Simulation summary

* monoclinic ZrO2 (P21/c), vacancy of O next to a vacancy of O, charge -1, spin 1/2, on the O site with 4 Zr at a mean 2.21 Å and the O site with 4 Zr at a mean 2.21 Å, about Ci symmetry, nucleus: Zr with 6 O at 2.05 to 2.26 Å, 3.46 Å from the atom with the most spin, mean of 2 alike: r2SCAN on HSE06 geometries (remark: hardly checked against measurements for such a metal; much of the isotropic part may be the PAW potential's error; the isotropic part is numerically unsure by about 3 MHz; the orbital term is left out, and may be large; the isotropic part lacks core polarization; in a test radical the isotropic part was over 25% off the all-electron value) ⁹¹Zr isotropic hyperfine coupling constant -0.89 MHz